Computed values

With MACE-MPA-0+D3(BJ) (machine-learned potential), we obtain for C7H8O2Te (P-1, #2) (remark: doubtful: it relaxed to a cell whose proportions differ from the given one's by over 8%) a shear modulus (Hill average) of 5.06 GPa, a Young's modulus (Hill average) of 13.54 GPa and a Poisson's ratio (Hill average) of 0.337.

Calculations on Cs2AuBi (Cmcm) (-3% biaxial strain in the (100) plane) with HSE06 yield a lattice constant a of 12.15 Å, a lattice constant b of 7.865 Å, a lattice constant c of 7.269 Å, a density of 6.421 g/cm³, a mean distance to the nearest neighbour of 3.193 Å and a shortest distance from Bi to its first shell of neighbours of 2.734 Å.

Calculations on Lu2Cu2SrPbTe6 (Amm2, #38) with HSE06 yield a volume of 28.9 Å³ per atom.

Calculations on La2FePdGe4 (Amm2, #38) (in the ferromagnetic phase) with SOGGA (remark: doubtful: it includes the strain energy of another functional's geometry) yield a formation energy of -0.74 eV per atom.

Calculations on Ba2WInO6 (Fm-3m, #225) with PBEsol yield a longitudinal speed of sound in a polycrystal of 5.721 km/s, a transverse speed of sound in a polycrystal of 3.078 km/s and an elastic Debye temperature of 424.9 K.

With r²SCAN, we obtain for Cu4ScInAl2S4Se4 (C2, #5) (ε_biax = +2% in the (100) plane) a longest distance from Al to its first shell of neighbours of 2.407 Å and a strain normal to the (100) plane of -1.790 %.

With PBEsol+SOC, we obtain for VMnPd6 (P4/mmm, #123) a magnetic moment of 0.59 μB per atom.

With LDA, we obtain for MgYCu4 (F-43m, #216) a density of states within about 0.2 eV of the Fermi level of 0.454 states/eV per atom.